Calculated properties

When neutral v(C) (next to 2 C) in YC2 in C2/m, No. 12 (24-atom cell) is calculated with DFT (r2SCAN), the mean density of states in a window of roughly ±0.4 eV centred on EF is 0.140 states/eV per atom.